Calculated properties

otherwise hydrogen-terminated Si(001) 2x1 surface with non-rebonded SB-type steps, reaction SiH2Cl* + H* → SiH2* + HCl(g) (elimination from an adsorbed fragment; the group's Cl leaves with the other site's H) at two neighbouring atoms of a step's edge (Si-SiH2Cl and Si-H), 4.73 nm² simulation cell
functional: RPBE//r²SCAN+rVV10
remark: not checked against measurements; a lower path may exist; the path's product lies well above the lowest
Ea,rev (from adsorbed products): 0.12 eV
overall kinetic barrier for reaction and desorption (largest cumulative climb between any state and a later one): 2.68 eV